crystal & case & theory & remark & calculated mean energy of the third-lowest impurity band in the gap (above the valence band edge) [eV] & calculated bottom of the third-lowest impurity band in the gap (above the valence band edge) [eV] & calculated top of the third-lowest impurity band in the gap (above the valence band edge) [eV] & filling of the third-lowest impurity band in the gap [%] & share on Sn of the third-lowest impurity band in the gap [%] & share on Sn's neighbors of the third-lowest impurity band in the gap [%] \\
\hline
4H-SiC (P63mc) with Sn on 2.78% of the C sites (1.3×10²¹ cm⁻³) & periodic array of neutral dopants, site beside 4 Si (hexagonal), at the undoped r2SCAN lattice, site symmetry 3m, no spin-orbit coupling & LAK on r²SCAN geometries & not checked against measurements; another form is close in energy, and other methods may prefer it; the valence band edge is ill-defined & 1.14 & 0.790 & 1.42 & 100 & 34 & 21 \\